When Co3Ru2Si5 (C2/m) is calculated with r2SCAN, the mean bond length between the Ru site and its 12 nearest neighbours is 2.599 Å.

When monoclinic Ru2Co8Ni (C2/m, no. 12) is calculated with r2SCAN, the mean bond length between the Ru site and its 12 nearest neighbours is 2.577 Å.